Computed values

## atomic Br adsorbed on Mo(110) precovered with 23.2 B per nm², 1.12 nm² cell
rev-vdW-DF2 results
shortest bond from adsorbate Br to surface B: 1.97 Å